Crystal; Symmetry; Case; Theory; Work function [eV]
TiNbO4; I-4m2; (100) surface, 5.9 Å film; r²SCAN+rVV10; 3.45